Calculated properties

interstitial-type O defect near the interface of an orthorhombic HfO<sub>2</sub>(100) layer on non-crystalline SiO<sub>2</sub>, 5.6 Å into the orthorhombic HfO2 from interface 2, bonded to 3 Hf + 1 O at charge 0, bonded to 3 Hf at charge -2 by TASK (remark: one site in one model; the same calculation in HSE06 missed its lab check) → effective correlation energy U for defect charge q = -1 -0.87 eV
interstitial hydrogen near the interface of nitridated SiO<sub>2</sub> on 4H-polytype SiC(11-20), 2.3 Å deep in the amorphous SiO<sub>2</sub> measured from interface #1, number of bonds: 1 to N for charge +1 e, 1 to Si for charge -1 e by TASK (remark: one site in one model; its depth differs with its charge; the same calculation in HSE06 missed its lab check) → effective correlation energy U for defect charge q = 0 -2.73 eV